{"formula": "Mg2MoO5", "sg": "P-1", "xc": "r²SCAN", "V/N [Å3/atom]": 10.9}
{"formula": "half-Heusler TiIrAs", "sg": "F-43m", "case": "(111) surface plane", "xc": "r²SCAN", "remark": "may be polar", "surface energy [J m-2]": 1.81}
{"formula": "VWSi2", "sg": "I4mm", "xc": "r²SCAN", "magnetization M [μB per atom]": 0.00}
{"formula": "CuHg3AlO5", "sg": "Pc", "xc": "r2SCAN+rVV10", "calculated E_g^dir [eV]": 0.52}
{"formula": "CoSn", "sg": "P6/mmm", "xc": "r²SCAN", "bulk modulus B [GPa]": 111}
{"formula": "SrNiF6", "sg": "R-3", "xc": "derived from r2SCAN and from the RPA on formation and cohesion (on r2SCAN's orbitals)", "formation energy difference (RPA − DFT) [eV per atom]": 0.22}
{"formula": "Zr3TiN5", "sg": "Cmc2_1", "xc": "r²SCAN", "ΔE_f [eV per atom]": -1.80}
{"formula": "Sb2SiS5", "sg": "P2_1/c", "xc": "r2SCAN+rVV10", "ΔE_f [eV per atom]": -0.44}
{"formula": "hafnium phosphide (HfP)", "sg": "P6_3/mmc", "xc": "r2SCAN+rVV10", "magnetization M [μB per atom]": 0.00}
{"formula": "SrScO2", "sg": "P4/mmm", "xc": "r2SCAN+rVV10", "ρ_calc [g/cm3]": 4.52, "energy above the lowest-energy combination of other phases [meV atom⁻¹]": 114, "energy of cohesion [eV per atom]": 6.10, "DOS at E_F [per eV per atom]": 0.14}
{"formula": "Ni5Mn4Al6Ge3O24", "sg": "Cm", "xc": "r²SCAN", "maximum local magnetic moment [μB]": 3.89, "magnetic polarization J [T]": 0.28, "E(lowest non-FM order) − E(FM) [meV per magnetic atom]": -57}
{"formula": "HgReCl6", "sg": "C2", "xc": "HSE", "calculated bandgap [eV]": 2.56}